Relaxed structures from a DFT study of these cases:
- the reaction Ga* + Cl* + CH3OH(g) → Ga(OCH3)* + HCl(g) at a top Ga atom (originally bonded to 3 N and 2 Cl) on GaN(0001), with three Cl for every four top Ga atoms
- a top Ga atom (originally bonded to 3 N and 2 Cl) carrying 1 OCH3 (the surface has 1 Cl fewer) on GaN(0001), with three Cl for every four top Ga atoms

They can include metastable forms and reference structures, such as a clean host or a free molecule. Learned potentials proposed many of the starting structures, and made any amorphous part.

A slab (CCl8Ga48H12N48O), relaxed in r2SCAN+rVV10 with the first 57 atoms held:
118
Lattice="11.0056 0 0 -5.5028 9.5311 0 0 0 32.5" pbc="T T F"
H 1.829 0.009 6
H -0.906 1.589 6
H 1.829 3.167 6
H 7.332 3.187 6
H 4.597 4.766 6
H 7.332 6.345 6
H 1.829 6.364 6
H -0.906 7.943 6
H 1.829 9.522 6
N 7.339 0.003 7.02
N 4.586 1.589 6.954
N 10.085 1.589 7.02
N 1.836 3.18 7.02
N 7.339 3.174 7.02
N -0.917 4.766 6.954
N 4.582 4.766 7.02
N -3.667 6.357 7.02
N 1.836 6.351 7.02
N -0.921 7.943 7.02
N 4.586 7.943 6.954
N -3.667 9.528 7.02
Ga 3.708 0.068 7.603
Ga 0.917 1.589 7.639
Ga 6.341 1.589 7.603
Ga 3.708 3.109 7.603
Ga -1.795 3.245 7.603
Ga 0.838 4.766 7.603
Ga 6.42 4.766 7.639
Ga -1.795 6.286 7.603
Ga 3.708 6.422 7.603
Ga 0.917 7.943 7.639
Ga 6.341 7.943 7.603
Ga 3.708 9.463 7.603
N 3.668 0 9.56
N 9.171 0 9.56
N 0.917 1.589 9.56
N 6.42 1.589 9.56
N -1.834 3.177 9.56
N 3.668 3.177 9.56
N 0.917 4.766 9.56
N 6.42 4.766 9.56
N -1.834 6.354 9.56
N 3.668 6.354 9.56
N -4.586 7.943 9.56
N 0.917 7.943 9.56
Ga 1.834 0 10.198
Ga 7.337 0 10.198
Ga -0.917 1.589 10.198
Ga 4.586 1.589 10.198
Ga 1.834 3.177 10.198
Ga 7.337 3.177 10.198
Ga -0.917 4.766 10.198
Ga 4.586 4.766 10.198
Ga -3.669 6.354 10.198
Ga 1.834 6.354 10.198
Ga -0.917 7.943 10.198
Ga 4.586 7.943 10.198
N -0.913 1.624 12.146
N 4.601 1.593 12.141
N 1.855 3.152 12.145
N 7.332 3.172 12.138
N -0.93 4.78 12.149
N 4.58 4.772 12.137
N 1.813 6.335 12.13
N -3.66 6.355 12.147
N 4.583 7.926 12.146
N -0.921 7.976 12.136
N 1.86 9.512 12.123
N -3.693 9.52 12.156
Ga 3.649 0.037 12.797
Ga 9.205 0.012 12.757
Ga 0.914 1.585 12.819
Ga 6.442 1.561 12.772
Ga 3.696 3.176 12.813
Ga 9.151 3.205 12.821
Ga 0.909 4.728 12.769
Ga 6.415 4.764 12.772
Ga 3.64 6.344 12.788
Ga -1.821 6.389 12.788
Ga 0.917 7.938 12.75
Ga 6.405 7.92 12.82
N 9.255 0.021 14.681
N 3.629 0.093 14.736
N 6.513 1.495 14.701
N 0.893 4.679 14.698
N 6.411 4.768 14.687
N 3.576 6.324 14.738
N -1.799 6.464 14.749
N 0.92 7.931 14.682
N 0.906 1.58 14.777
N 3.733 3.175 14.764
N 9.122 3.25 14.793
N 6.375 7.877 14.803
Ga 1.731 6.306 15.336
Ga -0.887 8.08 15.342
Ga 1.928 9.448 15.307
Ga -0.933 1.642 15.392
Ga 1.883 3.142 15.384
Ga 7.246 3.175 15.416
Ga 4.615 4.774 15.428
Ga -0.932 4.85 15.424
Ga 7.36 6.3 15.375
Ga 4.506 7.892 15.403
Ga -3.7 9.509 15.419
Ga 4.725 1.623 15.488
O 5.8 2.877 16.743
Cl 0.418 5.99 17.245
Cl 2.872 8.434 17.214
Cl -2.83 5.208 17.259
Cl -0.439 9.327 17.269
Cl 4.906 5.876 17.37
Cl 9.769 1.952 17.533
Cl 2.273 3.083 17.528
Cl -3.891 9.082 17.546
C 5.899 2.784 18.176
H 6.586 1.982 18.454
H 4.908 2.58 18.579
H 6.261 3.731 18.571

A slab (CCl8Ga48H12N48O), relaxed in r2SCAN+rVV10 with the first 57 atoms held:
118
Lattice="11.0056 0 0 -5.5028 9.5311 0 0 0 32.5" pbc="T T F"
H 1.829 0.009 6
H -0.906 1.589 6
H 1.829 3.167 6
H 7.332 3.187 6
H 4.597 4.766 6
H 7.332 6.345 6
H 1.829 6.364 6
H -0.906 7.943 6
H 1.829 9.522 6
N 7.339 0.003 7.02
N 4.586 1.589 6.954
N 10.085 1.589 7.02
N 1.836 3.18 7.02
N 7.339 3.174 7.02
N -0.917 4.766 6.954
N 4.582 4.766 7.02
N -3.667 6.357 7.02
N 1.836 6.351 7.02
N -0.921 7.943 7.02
N 4.586 7.943 6.954
N -3.667 9.528 7.02
Ga 3.708 0.068 7.603
Ga 0.917 1.589 7.639
Ga 6.341 1.589 7.603
Ga 3.708 3.109 7.603
Ga -1.795 3.245 7.603
Ga 0.838 4.766 7.603
Ga 6.42 4.766 7.639
Ga -1.795 6.286 7.603
Ga 3.708 6.422 7.603
Ga 0.917 7.943 7.639
Ga 6.341 7.943 7.603
Ga 3.708 9.463 7.603
N 3.668 0 9.56
N 9.171 0 9.56
N 0.917 1.589 9.56
N 6.42 1.589 9.56
N -1.834 3.177 9.56
N 3.668 3.177 9.56
N 0.917 4.766 9.56
N 6.42 4.766 9.56
N -1.834 6.354 9.56
N 3.668 6.354 9.56
N -4.586 7.943 9.56
N 0.917 7.943 9.56
Ga 1.834 0 10.198
Ga 7.337 0 10.198
Ga -0.917 1.589 10.198
Ga 4.586 1.589 10.198
Ga 1.834 3.177 10.198
Ga 7.337 3.177 10.198
Ga -0.917 4.766 10.198
Ga 4.586 4.766 10.198
Ga -3.669 6.354 10.198
Ga 1.834 6.354 10.198
Ga -0.917 7.943 10.198
Ga 4.586 7.943 10.198
N -0.913 1.625 12.146
N 4.601 1.593 12.141
N 1.855 3.151 12.145
N 7.332 3.172 12.138
N -0.929 4.78 12.149
N 4.58 4.772 12.136
N 1.813 6.335 12.13
N -3.66 6.355 12.147
N 4.584 7.926 12.146
N -0.922 7.977 12.136
N 1.859 9.512 12.122
N -3.693 9.519 12.157
Ga 3.649 0.037 12.798
Ga 9.204 0.013 12.756
Ga 0.914 1.585 12.819
Ga 6.442 1.56 12.771
Ga 3.696 3.175 12.814
Ga 9.151 3.205 12.822
Ga 0.91 4.728 12.768
Ga 6.414 4.764 12.773
Ga 3.64 6.344 12.787
Ga -1.821 6.389 12.788
Ga 0.917 7.938 12.751
Ga 6.405 7.919 12.82
N 9.254 0.024 14.68
N 3.628 0.093 14.737
N 6.513 1.494 14.699
N 0.896 4.679 14.697
N 6.411 4.767 14.69
N 3.577 6.327 14.737
N -1.798 6.464 14.748
N 0.92 7.93 14.683
N 0.905 1.579 14.777
N 3.733 3.175 14.766
N 9.122 3.252 14.794
N 6.374 7.876 14.803
Ga 1.732 6.307 15.338
Ga -0.887 8.08 15.342
Ga 1.927 9.447 15.307
Ga -0.933 1.643 15.393
Ga 1.884 3.141 15.385
Ga 7.245 3.173 15.418
Ga 4.613 4.776 15.428
Ga -0.929 4.851 15.42
Ga 7.361 6.299 15.377
Ga 4.505 7.896 15.396
Ga -3.701 9.509 15.421
Ga 4.725 1.623 15.488
O 5.808 2.863 16.747
Cl 0.417 5.985 17.245
Cl 2.875 8.428 17.211
Cl -2.84 5.227 17.265
Cl -0.442 9.316 17.272
Cl 4.882 5.845 17.383
Cl 9.759 1.953 17.532
Cl 2.267 3.069 17.528
Cl -3.901 9.081 17.546
C 5.906 2.774 18.179
H 6.559 1.946 18.462
H 4.907 2.614 18.584
H 6.306 3.707 18.569

A slab (CCl8Ga48H12N48O), relaxed in r2SCAN+rVV10 with the first 57 atoms held:
118
Lattice="11.0056 0 0 -5.5028 9.5311 0 0 0 32.5" pbc="T T F"
H 1.829 0.009 6
H -0.906 1.589 6
H 1.829 3.167 6
H 7.332 3.187 6
H 4.597 4.766 6
H 7.332 6.345 6
H 1.829 6.364 6
H -0.906 7.943 6
H 1.829 9.522 6
N 7.339 0.003 7.02
N 4.586 1.589 6.954
N 10.085 1.589 7.02
N 1.836 3.18 7.02
N 7.339 3.174 7.02
N -0.917 4.766 6.954
N 4.582 4.766 7.02
N -3.667 6.357 7.02
N 1.836 6.351 7.02
N -0.921 7.943 7.02
N 4.586 7.943 6.954
N -3.667 9.528 7.02
Ga 3.708 0.068 7.603
Ga 0.917 1.589 7.639
Ga 6.341 1.589 7.603
Ga 3.708 3.109 7.603
Ga -1.795 3.245 7.603
Ga 0.838 4.766 7.603
Ga 6.42 4.766 7.639
Ga -1.795 6.286 7.603
Ga 3.708 6.422 7.603
Ga 0.917 7.943 7.639
Ga 6.341 7.943 7.603
Ga 3.708 9.463 7.603
N 3.668 0 9.56
N 9.171 0 9.56
N 0.917 1.589 9.56
N 6.42 1.589 9.56
N -1.834 3.177 9.56
N 3.668 3.177 9.56
N 0.917 4.766 9.56
N 6.42 4.766 9.56
N -1.834 6.354 9.56
N 3.668 6.354 9.56
N -4.586 7.943 9.56
N 0.917 7.943 9.56
Ga 1.834 0 10.198
Ga 7.337 0 10.198
Ga -0.917 1.589 10.198
Ga 4.586 1.589 10.198
Ga 1.834 3.177 10.198
Ga 7.337 3.177 10.198
Ga -0.917 4.766 10.198
Ga 4.586 4.766 10.198
Ga -3.669 6.354 10.198
Ga 1.834 6.354 10.198
Ga -0.917 7.943 10.198
Ga 4.586 7.943 10.198
N 1.827 0.02 12.147
N 4.593 1.588 12.14
N 10.065 1.611 12.136
N 1.825 3.168 12.147
N 7.324 3.168 12.139
N 4.586 4.775 12.137
N 1.848 6.35 12.144
N 7.345 6.321 12.145
N 4.614 7.949 12.132
N -0.947 7.959 12.146
N 1.835 9.497 12.123
N -0.894 4.779 12.158
Ga 3.673 9.529 12.745
Ga 3.655 0.032 12.822
Ga 0.88 1.594 12.793
Ga 6.433 1.555 12.772
Ga 3.673 3.181 12.767
Ga 9.149 3.213 12.797
Ga 6.407 4.741 12.819
Ga 0.944 4.767 12.82
Ga -1.83 6.355 12.813
Ga 3.692 6.374 12.788
Ga -4.549 7.93 12.768
Ga 0.89 7.92 12.762
N 6.456 1.461 14.7
N 3.671 3.186 14.685
N 9.11 3.258 14.735
N 3.739 6.42 14.738
N -4.498 7.92 14.698
N 0.857 7.88 14.685
N 3.677 9.523 14.679
N 3.629 0.079 14.794
N 0.804 1.612 14.751
N 6.39 4.708 14.769
N 0.998 4.773 14.803
N -1.821 6.36 14.773
Ga 9.953 1.631 15.341
Ga 4.679 8.008 15.333
Ga 1.86 9.408 15.307
Ga 1.767 0.054 15.426
Ga 4.634 1.666 15.414
Ga 1.87 3.13 15.375
Ga 4.562 4.745 15.427
Ga -0.882 4.783 15.417
Ga 7.344 6.294 15.384
Ga 1.918 6.398 15.405
Ga -0.957 7.982 15.393
Ga 7.239 3.073 15.49
O 5.614 2.764 16.744
Cl 2.267 8.085 17.215
Cl 5.609 8.988 17.243
Cl 2.401 1.886 17.262
Cl 8.653 1.867 17.27
Cl 3.473 5.044 17.373
Cl -0.417 4.74 17.544
Cl 7.205 5.929 17.529
Cl -1.073 8.404 17.532
C 5.643 2.632 18.177
H 6.017 1.646 18.457
H 4.637 2.768 18.568
H 6.294 3.406 18.581

A slab (CCl8Ga48H12N48O), relaxed in r2SCAN+rVV10 with the first 57 atoms held:
118
Lattice="11.0056 0 0 -5.5028 9.5311 0 0 0 32.5" pbc="T T F"
H 1.829 0.009 6
H -0.906 1.589 6
H 1.829 3.167 6
H 7.332 3.187 6
H 4.597 4.766 6
H 7.332 6.345 6
H 1.829 6.364 6
H -0.906 7.943 6
H 1.829 9.522 6
N 7.339 0.003 7.02
N 4.586 1.589 6.954
N 10.085 1.589 7.02
N 1.836 3.18 7.02
N 7.339 3.174 7.02
N -0.917 4.766 6.954
N 4.582 4.766 7.02
N -3.667 6.357 7.02
N 1.836 6.351 7.02
N -0.921 7.943 7.02
N 4.586 7.943 6.954
N -3.667 9.528 7.02
Ga 3.708 0.068 7.603
Ga 0.917 1.589 7.639
Ga 6.341 1.589 7.603
Ga 3.708 3.109 7.603
Ga -1.795 3.245 7.603
Ga 0.838 4.766 7.603
Ga 6.42 4.766 7.639
Ga -1.795 6.286 7.603
Ga 3.708 6.422 7.603
Ga 0.917 7.943 7.639
Ga 6.341 7.943 7.603
Ga 3.708 9.463 7.603
N 3.668 0 9.56
N 9.171 0 9.56
N 0.917 1.589 9.56
N 6.42 1.589 9.56
N -1.834 3.177 9.56
N 3.668 3.177 9.56
N 0.917 4.766 9.56
N 6.42 4.766 9.56
N -1.834 6.354 9.56
N 3.668 6.354 9.56
N -4.586 7.943 9.56
N 0.917 7.943 9.56
Ga 1.834 0 10.198
Ga 7.337 0 10.198
Ga -0.917 1.589 10.198
Ga 4.586 1.589 10.198
Ga 1.834 3.177 10.198
Ga 7.337 3.177 10.198
Ga -0.917 4.766 10.198
Ga 4.586 4.766 10.198
Ga -3.669 6.354 10.198
Ga 1.834 6.354 10.198
Ga -0.917 7.943 10.198
Ga 4.586 7.943 10.198
N 1.827 0.02 12.147
N 4.593 1.588 12.14
N 10.065 1.611 12.136
N 1.826 3.168 12.147
N 7.324 3.168 12.139
N 4.586 4.776 12.137
N 1.848 6.35 12.144
N 7.345 6.321 12.145
N 4.614 7.949 12.132
N -0.947 7.959 12.146
N 1.835 9.497 12.123
N -0.894 4.779 12.158
Ga 3.673 9.529 12.745
Ga 3.654 0.032 12.822
Ga 0.88 1.594 12.794
Ga 6.432 1.555 12.772
Ga 3.672 3.181 12.767
Ga 9.149 3.213 12.797
Ga 6.408 4.741 12.819
Ga 0.944 4.767 12.82
Ga -1.83 6.355 12.813
Ga 3.692 6.374 12.788
Ga -4.549 7.929 12.768
Ga 0.89 7.92 12.762
N 6.455 1.461 14.7
N 3.671 3.187 14.685
N 9.11 3.258 14.736
N 3.739 6.42 14.738
N -4.499 7.919 14.697
N 0.857 7.881 14.685
N 3.677 9.523 14.679
N 3.628 0.079 14.794
N 0.804 1.612 14.752
N 6.39 4.708 14.769
N 0.998 4.773 14.803
N -1.821 6.36 14.773
Ga 9.953 1.631 15.342
Ga 4.678 8.008 15.333
Ga 1.86 9.408 15.307
Ga 1.767 0.053 15.425
Ga 4.633 1.667 15.415
Ga 1.87 3.13 15.375
Ga 4.562 4.745 15.427
Ga -0.883 4.783 15.417
Ga 7.344 6.294 15.385
Ga 1.917 6.399 15.404
Ga -0.957 7.983 15.393
Ga 7.238 3.073 15.49
O 5.615 2.763 16.745
Cl 2.268 8.084 17.214
Cl 5.612 8.99 17.242
Cl 2.404 1.89 17.262
Cl 8.654 1.866 17.27
Cl 3.477 5.046 17.374
Cl -0.416 4.74 17.544
Cl 7.206 5.929 17.529
Cl -1.072 8.404 17.533
C 5.645 2.631 18.177
H 6.003 1.638 18.456
H 4.643 2.785 18.571
H 6.311 3.393 18.58
